DFT results

| crystal | symmetry | system | functional | remark | result |
|---|---|---|---|---|---|
| non-crystalline Ga-Zn oxide of metal composition Ga:Zn = 1:1 | - | O atom (of a hydroxyl; neighbours Ga at 1.98 Å (which has 5 O), Zn at 2.08 Å (5 O), Zn at 2.25 Å (5 O); H at 0.983 Å; 0.98 Å from the defect) at interstitial H (charge +1; as a hydroxyl; nearest metals Zn at 2.5 Å, Ga at 2.5 Å, Zn at 2.5 Å, Zn at 2.6 Å and Ga at 2.8 Å) | HSE06 ΔSCF on r²SCAN geometries | a learned potential made the glass; includes a lasting rearrangement of the glass; without the cell's charged background, about 0.2 eV higher per unit of positive charge | E_B(O 1s) − ⟨E_B(O 1s, defect-free film)⟩ 1.44 eV |
| ZnS | F-43m | in tension along [100], other stresses relaxed | RPBE | past the first instability in r2SCAN | true tensile stress σ at ε = 32.5% 20.9 GPa; true tensile stress σ at ε = 35% 22.0 GPa; true tensile stress σ at ε = 37.5% 22.9 GPa; true tensile stress σ at ε = 40% 23.7 GPa; true tensile stress σ at ε = 42.5% 24.2 GPa; true tensile stress σ at ε = 45% 24.6 GPa |
| m-HfO2 | - | H-Ti pair (H_i–Ti_Hf), overall spin moment 1 μB when the defect charge is -2, 2 μB when it is -3 | HSE06 | the pair isn't bound at some charges; such energies were too low in their lab check | vertical electron photoionization energy of the defect in charge state -3 1.20 eV |
| LaF3(0001) facet | - | ligand transfer F* + BCl3 → Cl* + BFCl2, which hands Cl to a top La atom (originally bonded to 9 F; already with 1 Cl in place of as many F), A = 1.33 nm² per surface cell | r²SCAN+rVV10 | other bonds change too | Bader atomic charge of the reacting fluorine atom in the transition-state structure -0.87 e; Bader atomic charge of the reacting boron atom in the transition-state structure 2.19 e; Bader atomic charge of the reacting chlorine atom in the transition-state structure -0.71 e |
| second transition state in the aqueous cleavage of the Zr-O bond of ZrF3-OSi(OH)3 (a cluster model of a silicate of Zr) by HF with H3O⁺ | - | 3 further explicit waters, etchant at 1 mol/L, its parts already together, a path on which the metal first binds the new group; at this point: H transfer | B3LYP-D4/C-PCM | - | interatomic distance r(Zr-O) for the bond to the departing group 2.024 Å; imaginary frequency magnitude 111 cm^-1 |
| amorphous oxide with a metal composition of In:Ga:Zn = 2:1:3 | - | In atom (bonded to 5 O at 2.07 to 2.25 Å), defect-free quenched configuration #5 | r²SCAN | such values missed their lab check, which had only other elements; a learned potential made the glass | ¹¹⁵In quadrupole coupling C_Q (eQV_zz/h) 230 MHz; asymmetry η_Q of the quadrupole coupling tensor 0.71 |
| pristine Si0.5Ge0.5(100) with buckled dimers in a p(2×2) arrangement | - | surface Ge atom (bonded to Si and 2 Ge, and to O of the adsorbate; 3.3 Å below the adsorbate-free surface's top heavy atom) beside reacted O2 (split into O (on Si) and O (on Ge and Si)), at a coverage of 0.82/nm² | r²SCAN ΔSCF on r²SCAN+rVV10 geometries | one random arrangement of the alloy; a 3p hole stands in for the 3d one; other products may be lower | Ge 3d5/2 core-level binding energy (CLBE, from the surface's pre-adsorption vacuum level, aligned to one measured peak) 34.54 eV; Ge 3d5/2 core-level shift with respect to the substrate line 0.62 eV; Ge 3d5/2 CLS in the initial-state approximation, relative to the substrate peak 0.54 eV; screening component of the substrate-referenced germanium 3d5/2 binding-energy shift 0.08 eV |
| c-In2O3 | - | Zn-F pair (Zn_In–F_O), ground-state configuration in each charge state | r²SCAN | not checked against measurements | V_rel (q = 0) -2.8 Å³; lowest (most negative or least positive) strain derivative of the formation energy among defect orientations, (001) biaxial tension, q = 0 20 meV/%; (dE_f/dε_∥)_max over orientations, (001) biaxial strain, tension positive, q = 0 36 meV/%; minimum ∂E_form/∂ε over orientations, uniaxial tension along [110] with lateral relaxation, charge state 0 -2 meV/%; dE_f/dε for uniaxial stress ∥ [110] (ε > 0 in tension, q = 0, max. over orientations) 24 meV/% |